HCl-covered tetragonal SrTiO3(001), TiO2-terminated, at 0.8 HCl per nm², starting from the bare surface, periodic surface cell, 1.21 nm² in area | r2SCAN+rVV10 | mean Bader charge of added Cl bonded to 1 Ti: -0.61 e | d_Cl-Ti (avg.), added Cl bound to 1 Ti: 2.253 Å
Y(OH)2(H2O)-OY(OH)2(H2O) in water, initial state, bond at the dash not yet attacked | ωB97M-V/SMD//B3LYP-D4 | Y-O Wiberg bond order (bond to the leaving group): 0.50 | q_IAO(central Y): 1.62 e | IAO charge on the leaving O: -0.84 e | HOMO level: -10.393 eV | LUMO energy level (E_LUMO, potentially a diffuse state): 0.466 eV